LaO$_8$RbW$_2$ (#12) | r2SCAN+rVV10 | formation energy from the elements: -2.80 eV/atom
B$_{16}$Sc$_7$Y (#191) | DFT (r2SCAN) | formation energy from the elements: -0.86 eV/atom